Computed values

| Compound | System | Theory | Sb–N distance to the 3 nearest N neighbors [Å] | Sb–N stretching force constant for the 3 nearest N neighbors [eV/Å²] | Interatomic distance r(Sb–N) to the 4th closest N atom [Å] | Bond-stretching force constant k between Sb and its 4th closest N atom [eV/Å²] |
|---|---|---|---|---|---|---|
| α-GaN | Sb_Ga defect, q = +1, 1 unpaired spin | DFT-PBEsol | 2.08 | 11.0 | 2.12 | 7.9 |